| Formula | Space group | Case | Functional | Remark | Result |
|---|---|---|---|---|---|
| GeCu2O4 | #15 | uniaxially strained by +2.4% along [100] | PBEsol+DMFT | - | highest long-lived on-site d-electron moment in the paramagnetic (PM) phase 0.869 μ_B; largest instantaneous d-electron local moment 0.945 μ_B |
| Ni3InSn2 | #191 | - | PBEsol+DMFT | - | highest long-lived on-site d-electron moment in the paramagnetic (PM) phase 0.036 μ_B; largest instantaneous d-electron local moment 0.959 μ_B; effective mass enhancement 1.228 |
| NbCuCo4 | #216 | - | PBEsol+DMFT | - | highest long-lived on-site d-electron moment in the paramagnetic (PM) phase 0.450 μ_B; largest instantaneous d-electron local moment 1.759 μ_B; effective mass enhancement 1.743 |
| Co4Ga3Ge | P4/mmm | -0.5% uniaxial strain along [110] | PBEsol+DMFT | - | highest long-lived on-site d-electron moment in the paramagnetic (PM) phase 0.312 μ_B; largest instantaneous d-electron local moment 1.379 μ_B; effective mass enhancement 1.581 |
| Rb2PdH6 | #225 | uniaxially strained by -1.6% along [110] | PBEsol+DMFT | - | highest long-lived on-site d-electron moment in the paramagnetic (PM) phase 0.000 μ_B; largest instantaneous d-electron local moment 0.836 μ_B |
| zinc orthovanadate | #64 | - | PBEsol+DMFT | - | highest long-lived on-site d-electron moment in the paramagnetic (PM) phase 0.081 μ_B; largest instantaneous d-electron local moment 1.475 μ_B |
| Cs2KPdCl5F | Cm | - | PBEsol+DMFT | - | highest long-lived on-site d-electron moment in the paramagnetic (PM) phase 0.686 μ_B; largest instantaneous d-electron local moment 1.162 μ_B |
| Sc3MnIn2 | #123 | - | PBEsol+DMFT | - | highest long-lived on-site d-electron moment in the paramagnetic (PM) phase 1.417 μ_B; largest instantaneous d-electron local moment 2.339 μ_B; effective mass enhancement 1.776 |
| NiCo2Sn2 | #187 | - | PBEsol+DMFT | not the ground state | highest long-lived on-site d-electron moment in the paramagnetic (PM) phase 0.669 μ_B; largest instantaneous d-electron local moment 1.522 μ_B; effective mass enhancement 2.198 |
| CoBi2O6 | #162 | uniaxially strained by +2.4% along [0001] | PBEsol+DMFT | - | highest long-lived on-site d-electron moment in the paramagnetic (PM) phase 2.834 μ_B; largest instantaneous d-electron local moment 2.873 μ_B |
| FeNiAs | P-62m | - | PBEsol+DMFT | not the ground state | highest long-lived on-site d-electron moment in the paramagnetic (PM) phase 1.769 μ_B; largest instantaneous d-electron local moment 2.331 μ_B; effective mass enhancement 3.919 |
| Ta2NbSi2 | #127 | - | PBEsol+DMFT | - | highest long-lived on-site d-electron moment in the paramagnetic (PM) phase 0.121 μ_B; largest instantaneous d-electron local moment 1.717 μ_B; effective mass enhancement 1.048 |
| VW3 | #123 | - | PBEsol+DMFT | - | highest long-lived on-site d-electron moment in the paramagnetic (PM) phase 0.038 μ_B; largest instantaneous d-electron local moment 1.781 μ_B; effective mass enhancement 1.066 |
| delafossite PdCoO2 | #166 | at p = 10 GPa | PBEsol+DMFT | - | highest long-lived on-site d-electron moment in the paramagnetic (PM) phase 0.068 μ_B; largest instantaneous d-electron local moment 1.024 μ_B; effective mass enhancement 1.198 |
| CaNi2Cd | #166 | - | PBEsol+DMFT | - | highest long-lived on-site d-electron moment in the paramagnetic (PM) phase 0.086 μ_B; largest instantaneous d-electron local moment 0.903 μ_B; effective mass enhancement 1.371 |
| TiMo2 | #227 | - | PBEsol+DMFT | - | highest long-lived on-site d-electron moment in the paramagnetic (PM) phase 0.061 μ_B; largest instantaneous d-electron local moment 1.761 μ_B; effective mass enhancement 1.131 |
| SrCo3Ga2 | P6/mmm | on the lattice of SrIr3Ga2 | PBEsol+DMFT | - | highest long-lived on-site d-electron moment in the paramagnetic (PM) phase 0.808 μ_B; largest instantaneous d-electron local moment 1.546 μ_B; effective mass enhancement 2.989 |
| TiAsTe | #12 | - | PBEsol+DMFT | - | highest long-lived on-site d-electron moment in the paramagnetic (PM) phase 0.000 μ_B; largest instantaneous d-electron local moment 1.612 μ_B; effective mass enhancement 1.095 |
| Na4Ni3Pd3 | #8 | - | PBEsol+DMFT | - | highest long-lived on-site d-electron moment in the paramagnetic (PM) phase 0.949 μ_B; largest instantaneous d-electron local moment 1.045 μ_B |
| MnFe | #65 | - | PBEsol+DMFT | - | highest long-lived on-site d-electron moment in the paramagnetic (PM) phase 0.763 μ_B; largest instantaneous d-electron local moment 2.194 μ_B; effective mass enhancement 1.938 |
| Mn2SnS4 | Cmmm | +1.5% shear strain between [010] and [100] | PBEsol+DMFT | - | highest long-lived on-site d-electron moment in the paramagnetic (PM) phase 4.777 μ_B; largest instantaneous d-electron local moment 4.800 μ_B |
| TiSiC2 | #156 | at p = 9 GPa | PBEsol+DMFT | - | highest long-lived on-site d-electron moment in the paramagnetic (PM) phase 0.000 μ_B; largest instantaneous d-electron local moment 1.465 μ_B |
| MgZrTiO5 | #36 | - | PBEsol+DMFT | - | highest long-lived on-site d-electron moment in the paramagnetic (PM) phase 0.023 μ_B; largest instantaneous d-electron local moment 1.167 μ_B |
| Pd7In | #139 | uniaxially strained by +1% along [100] | PBEsol+DMFT | - | highest long-lived on-site d-electron moment in the paramagnetic (PM) phase 0.088 μ_B; largest instantaneous d-electron local moment 0.705 μ_B; effective mass enhancement 1.161 |
| Sc2MnAuC | #123 | at p = 2 GPa | PBEsol+DMFT | not the ground state | highest long-lived on-site d-electron moment in the paramagnetic (PM) phase 2.643 μ_B; largest instantaneous d-electron local moment 3.032 μ_B |
| MoPt2 | #71 | uniaxially strained by -1% along [010] | PBEsol+DMFT | - | highest long-lived on-site d-electron moment in the paramagnetic (PM) phase 0.124 μ_B; largest instantaneous d-electron local moment 1.786 μ_B; effective mass enhancement 1.080 |
| Mo2GaC | #160 | - | PBEsol+DMFT | - | highest long-lived on-site d-electron moment in the paramagnetic (PM) phase 0.088 μ_B; largest instantaneous d-electron local moment 1.750 μ_B; effective mass enhancement 1.105 |
| MnTaGaC | #164 | - | PBEsol+DMFT | - | highest long-lived on-site d-electron moment in the paramagnetic (PM) phase 1.898 μ_B; largest instantaneous d-electron local moment 2.587 μ_B |
| MnGa4 | Im-3m | +1% biaxial strain in the (001) plane | PBEsol+DMFT | - | highest long-lived on-site d-electron moment in the paramagnetic (PM) phase 0.706 μ_B; largest instantaneous d-electron local moment 2.023 μ_B; effective mass enhancement 1.746 |
| NiAs-type titanium monosulfide | - | biaxially strained by -2.4% in the (10-10) plane | PBEsol+DMFT | - | highest long-lived on-site d-electron moment in the paramagnetic (PM) phase 0.216 μ_B; largest instantaneous d-electron local moment 1.622 μ_B; effective mass enhancement 1.283 |
| BaMnO2 | Cmcm | - | PBEsol+DMFT | - | highest long-lived on-site d-electron moment in the paramagnetic (PM) phase 4.715 μ_B; largest instantaneous d-electron local moment 4.745 μ_B |
| PdNi2Cd3 | #123 | - | PBEsol+DMFT | - | highest long-lived on-site d-electron moment in the paramagnetic (PM) phase 0.070 μ_B; largest instantaneous d-electron local moment 0.894 μ_B; effective mass enhancement 1.312 |